Simulation summary

1. MgZn₅TeSSe₄ (Cm): MACE-MPA-0+D3(BJ) (machine-learned potential) polycrystalline transverse sound velocity 2.116 km/s, Debye temperature (elastic) 246.0 K
2. Na₄GaI₂Cl₃ (Cm): GGA-PBEsol polycrystalline transverse sound velocity 1.807 km/s, Debye temperature (elastic) 200.2 K
3. RbKNa₂SeS (Imm2): SevenNet-0 (machine-learned potential) polycrystalline transverse sound velocity 1.911 km/s, Debye temperature (elastic) 205.3 K
4. Mg₄ZnS₂SeTe₂ (Cm): PET-OMat-S (machine-learned potential) polycrystalline transverse sound velocity 2.278 km/s, Debye temperature (elastic) 252.7 K
5. Cr₃WSi₈ (C222): GGA-PBEsol polycrystalline transverse sound velocity 4.641 km/s, Debye temperature (elastic) 667.4 K
6. AlGaV₂O₈ (Cm): MACE-MPA-0 (machine-learned potential) polycrystalline transverse sound velocity 3.817 km/s, Debye temperature (elastic) 562.8 K
7. InGa3AlP5 (R3m): GGA-PBEsol polycrystalline transverse sound velocity 3.396 km/s, Debye temperature (elastic) 406.1 K
8. HgZnSeS (Cc): PET-OMAD-S (machine-learned potential) polycrystalline transverse sound velocity 1.811 km/s, Debye temperature (elastic) 211.2 K
9. AlGa₅N₆ (R3): GGA-PBEsol polycrystalline transverse sound velocity 4.397 km/s, Debye temperature (elastic) 650.1 K
10. CdZn3Te2S2 (Amm2): PET-MAD-S 1.6 (machine-learned potential) polycrystalline transverse sound velocity 2.138 km/s, Debye temperature (elastic) 242.5 K
11. CdSb₂ (Pna2₁): GGA-PBEsol polycrystalline transverse sound velocity 1.676 km/s, Debye temperature (elastic) 170.8 K
12. Mg₂CdZnSe₄ (Amm2): GGA-PBEsol polycrystalline transverse sound velocity 1.981 km/s, Debye temperature (elastic) 224.9 K
13. Cd₂Si₂PSb₃ (C2): GGA-PBEsol polycrystalline transverse sound velocity 2.272 km/s, Debye temperature (elastic) 251.0 K
14. YMnPb (P6₃/mmc): HSE06 polycrystalline transverse sound velocity 2.236 km/s, Debye temperature (elastic) 253.4 K
15. Mg6SeS5 (P-62m): PET-OMAD-S (machine-learned potential) polycrystalline transverse sound velocity 3.712 km/s, Debye temperature (elastic) 469.1 K
16. EuLaPd2Sb2 (P-3m1): GGA-PBEsol polycrystalline transverse sound velocity 1.849 km/s, Debye temperature (elastic) 212.9 K